ordered CuGaTe0.5S1.5 in C2, No. 5 | DFT (r2SCAN) | calculated smallest valence-to-conduction band separation at the same k-point: 0.96 eV
Al3RuSc4 in P4/mmm, No. 123 | isotropic Eliashberg theory in r2SCAN | superconducting critical temperature Tc from the isotropic Eliashberg equations: 0.0 K
AlZn11Y in C2/m, No. 12, (20-1) face | DFT (r2SCAN) | surface formation energy: 1.18 J/m2
Ta4Li3O12 in P1, No. 1 | DFT (r2SCAN) | modulus of rigidity: 80 GPa | Young's modulus (Y): 195 GPa
Y3NiGe2 in Pnma, (201) surface, no spin | DFT-PBEsol | work function Φ: 3.62 eV
ordered Mg0.5Zn0.5S in P-4m2, No. 115 | DD-r2SCANH with spin-orbit coupling | calculated bandgap: 4.63 eV
Ca2Pd2Pb in Immm | DFT (r2SCAN) | ΔEf: -0.71 eV/atom
vanadium(II) oxide in Pmmn, No. 59, (201) face | DFT (r2SCAN) | surface formation energy: 1.88 J/m2
SrMgSn in Pnma | DFT (r2SCAN) | energy width of the hyperbolic regime: 0.00 eV | chroma in the L*a*b* color space: 2 | L*: 79 | CIELAB red–green component: -2 | color coordinate b*: 0.0 | solar absorptance αs (flat surface): 50 %
tetraindium triselenide in Pnnm, No. 58, temperature: 300, bands: hse06, carriers: holes, doping: 19 | AMSET without the carriers' screening of phonons (r2SCAN's bands fitted to HSE06's, with spin-orbit coupling) | Seebeck coefficient calculated with AMSET at 300 K and a hole concentration of 10¹⁹ cm⁻³: 170 μV/K | p-type PF_max (AMSET, 300 K): 4.1 μW/(cm K²) | maximum p-type power factor along the best axis at 300 K from AMSET: 8.2 μW/(cm K²) | thermoelectric power factor (PF) anisotropy ratio, best/worst axis, with hole doping optimized for the best axis (AMSET, T = 300 K): 5.3 | figure of merit zT at 300 K and optimal hole doping, using an assumed value of κl: 0.12
La4SiO2 in Cmcm, No. 63, (130) face | DFT (r2SCAN) | surface formation energy: 0.74 J/m2
Ni2In-type dicobalt germanide, (0001) face | DFT (r2SCAN) | work function Φ: 4.35 eV
Ti2V3C4 in C2/m | DFT (r2SCAN) | K0: 235 GPa
PdCuF4 in C2/m, No. 12, (11-1) face | DFT (r2SCAN) | IP: 6.81 eV
BaNa2GeTe4 in I-42m, No. 121 | hybrid DFT (HSE06) | ΔEf: -0.97 eV/atom
InSm2Ge2 in P4/mbm, No. 127 | r2SCAN+rVV10, for the best-conducting or the mean polarisation (remark: above a zero of ε1 at 0.96 eV that is too damped to count) | lowest plasmon energy for the most conductive or the average polarisation: 14.45 eV
HgMg2Te3 in Cc, No. 9 | strained cells' stresses (r2SCAN+rVV10) | AMSET input longitudinal modulus: 57 GPa
Cu4Hf3Si2 in P-62m, No. 189 | DFT (r2SCAN) | total magnetic moment per atom: 0.00 μB per atom
D88 Zr5Si3 | DFT (r2SCAN) | ρ(300 K) for 8 nm × 8 nm wire (r2SCAN, SOC-corrected where applicable): 34.0 μΩ-cm | electron momentum relaxation time at 300 K (Drude model): 16.2 fs | Ziman resistivity ρe-ph at T = 77 K (r²SCAN plus SOC correction, if any): 5.12 μΩ-cm | unscreened plasma frequency ωp from the r²SCAN functional: 2.80 eV | phonon-limited TCR at 300 K (r2SCAN, including any SOC correction): 0.374 % per K | resistivity along the most resistive direction divided by that along the least resistive (r²SCAN, any spin-orbit correction included): 2.03
HfNF in P2_1/c, No. 14 | G0W0 with spin-orbit coupling | calculated bandgap: 4.02 eV
Au3Y3Sb4 in I-43d, No. 220 | perturbation theory (r2SCAN) | optical dielectric constant (AMSET input): 22.6
SnSc3O in P4/mbm, No. 127, (110) face | DFT (r2SCAN) | surface formation energy: 1.16 J/m2
MgBe2Se3 in Cc, temperature: 300, grain: 20, mass of: Mg, mass: 112.4 | Boltzmann equation in r2SCAN, with Mg's mass set to 112.4 | coherence fraction κC/(κP + κC) at 300 K from r2SCAN BTE calculations with one element's mass modified: 1.18 % | four-phonon contribution to the total scattering rate of heat-carrying phonons at 300 K with one element's mass modified (BTE, r2SCAN): 5.7 % | mean free path Λ50 at which the normalized cumulative κ_lat reaches 0.5 (r²SCAN BTE, one element's mass modified, T = 300 K): 194.4 nm | κL along a at 300 K (BTE, r2SCAN, one element's mass modified): 10.15 W m⁻¹ K⁻¹ | phonon thermal conductivity along the b axis at T = 300 K from r²SCAN Boltzmann transport calculations with the mass of one atomic species modified: 9.77 W m⁻¹ K⁻¹ | κL along c at 300 K (r2SCAN BTE, mass of one atomic species changed): 9.92 W m⁻¹ K⁻¹
nickel(II) metavanadate in C2/c, No. 15, (110) face | r2SCAN+U | surface formation energy: 0.40 J/m2
Ag3Ge in I4/mmm | DFT (r2SCAN) | ΔEf: 0.14 eV/atom
Li5Cu2Fe5O12 in Imm2 | r2SCAN+U+rVV10 | crystallographic density Dx: 4.84 g/cm3 | ΔE vs. competing phases: 33 meV atom⁻¹
LiNbO3-type zinc tin trioxide | Boltzmann equation in r2SCAN | ratio of coherence conductivity κc to total lattice thermal conductivity κL at 300 K (BTE with the r2SCAN functional): 5.00 % | κL,max/κL,min at 300 K (r2SCAN, BTE): 1.14 | 300 K lattice thermal conductivity (LTC) in the lowest-κ direction from r2SCAN Boltzmann transport calculations: 7.70 W m⁻¹ K⁻¹ | mean fractional phonon linewidth at T = 300 K from r²SCAN Boltzmann transport calculations: 2.30 % | average κL (r2SCAN, 300 K): 8.1 W m⁻¹ K⁻¹
Mo2Mg4O9 in C2/c, No. 15 | hybrid DFT (HSE06) (remark: the magnetic order is undecided) | maximum on-site magnetic moment: 0.46 Bohr magnetons | saturation magnetization: 0.15 T | lowest energy among non-FM spin configurations, referenced to FM: 0.0 meV per magnetic atom
HgBaS2 in Pmc2_1, No. 26 | r2SCANh, of the electrons alone, at long wavelengths | birefringence: 0.028 | refractive index (RI): 2.371
CdInSbTe in Pmn21, temperature: 300 | r2SCAN+rVV10 | lattice thermal conductivity along the c axis at 300 K (BTE, r2SCAN): 4.83 W m⁻¹ K⁻¹
CdGaSbS in Pca21 | r2SCANh | ΔEf: -0.53 eV/atom
Ag2InGaSe4 in I-4 | an optimally tuned hybrid (PBE-based) | tuned short-range Fock exchange fraction α: 30.7 % | spread Ω of the Wannier function used in the optimal tuning: 2.45 Å²